BiF3 (Pnma), (010) surface, 3.6 Å film
functional: PBEsol
electron affinity: 4.0 eV

HfNbCN (R3m)
functional: r²SCAN
unit cell dimension a: 3.183 Å
c-axis length: 15.69 Å

Bi2Sb2SeTe5 (C2/m), sheet, 1 layer
functional: PET-MAD-S 1.6+D3(BJ) (machine-learned potential)
energy of cleavage: 0.3 J/m²

MgCd2ZnO4 (Pm), In substituting for Mg, 1 in 4
functional: r²SCAN
unit cell dimension a: 5.520 Å
unit-cell edge length b: 3.417 Å
c-axis length: 6.060 Å
mean dopant–neighbour distance over the 4 closest atoms: 2.084 Å
volumetric strain based on volume per atom: 2.248 %

IrPtSi2 (P21/m, no. 11), (010) slab, thickness t = 3.6 Å
functional: PBEsol
work function φ: 4.7 eV

Ti2CN (R-3m, no. 166), (11-20) slab, thickness t = 9.1 Å
functional: PBE
surface formation energy: 3.1 J/m²

ordered In0.5Ga0.25Al0.25Sb0.75As0.25 (Cm, no. 8)
functional: PET-OMAD-S (machine-learned potential)
cell volume per atom: 30 A^3/atom

ordered Al0.25Ga0.75N (Cm, no. 8)
functional: r²SCAN
directionally averaged hole effective mass (harmonic mean): 0.559 m0

Ga2Al2NP3 (Pm, no. 6)
functional: GFN1-xTB (tight binding)
cell volume per atom: 20 A^3/atom

ScInSiGeO7 (P1, no. 1)
functional: PBE
average distance from Si to its 4 nearest neighbors: 1.651 Å

germanium (Ge) (P43212, no. 96)
functional: PBE
unit cell dimension a: 6.019 Å
c-axis length: 7.104 Å
experiment: a = 5.93, c = 6.98 Å (γ-Ge, tetragonal, decompressed from β-Ge)

hafnium(IV) oxide (HfO2) (P42/nmc, no. 137), (100) slab, thickness t = 8.8 Å
functional: revPBE
remark: doubtful: it includes the strain energy of another functional's geometry
surface formation energy: 1.2 J/m²

alpha-cristobalite silicon(IV) oxide (P41212, no. 92), (001) slab, thickness t = 8.6 Å
functional: PBE
valence band maximum below the vacuum level: 7.9 eV
experiment: SiO2 (amorphous): ionisation energy 9.4 eV

ordered In0.25Ga0.75S (P3m1, no. 156), arsenic replacing sulfur (site 2 of 4), substituted fraction x = 1/16
functional: PBE+D3(BJ)
substitution energy: 2.3 eV

Rb2PtCl3Br3 (R3m, no. 160)
functional: AM05
remark: doubtful: it includes the strain energy of another functional's geometry
heat of formation: -1.1 eV per atom

InAlNSb (P3m1, no. 156), (11-20) slab, thickness t = 7.9 Å
functional: PBEsol
remark: doubtful: it includes the strain energy of another functional's geometry
surface formation energy: 0.2 J/m²

ZnAlGaSe4 (I-4)
functional: r²SCAN
K0: 44 GPa

Mo9B5P (Cmmm, no. 65), close dopant pair
functional: LDA
density of states within about 0.4 eV of the Fermi energy: 0.579 states/eV per atom

wurtzite carborundum, neutral hydrogen interstitial, 48-atom host supercell
functional: PBEsol
remark: doubtful
highest spin magnetic moment among all atomic sites: 0.161 μB

Mg2ZnO3 (P-3m1, no. 164), (10-10) slab, thickness t = 5.2 Å
functional: HSE06@PBE
calculated lowest direct bandgap: 2.892 eV

TiAu4 (I4/m), V substituting for Ti, 25% V
functional: PBEsol
unit cell dimension a: 6.478 Å
c-axis length: 3.978 Å
mean dopant–neighbour distance over the 12 closest atoms: 2.857 Å
volumetric strain based on volume per atom: -0.185 %

Cs2ZrPAs (Immm), (100) surface, 10.4 Å film
functional: optB88-vdW
density of states within about 0.2 eV of the Fermi energy: 0.906 states/eV per atom

PtPb4 (Ccce), (001) surface, 13.4 Å film
functional: optB88-vdW
work function φ: 3.9 eV

hafnium trisulphide (HfS3) (P21/m, no. 11), 2D slab, 3 ML
functional: r²SCAN
electron affinity: 4.7 eV